Calculated properties

BaPdSn (P2₁3)
functional: OFR2
DOS within ~0.4 eV of EF: 0.386 states/eV per atom

TiTaAl4 (Cmcm)
functional: PBEsol
DOS within ~0.4 eV of EF: 0.448 states/eV per atom
G_VRH: 86.41 GPa
E_VRH: 212.2 GPa
Poisson's ratio (Voigt–Reuss–Hill average): 0.228
polycrystalline longitudinal sound velocity: 6.419 km s⁻¹
polycrystalline transverse sound velocity: 3.811 km s⁻¹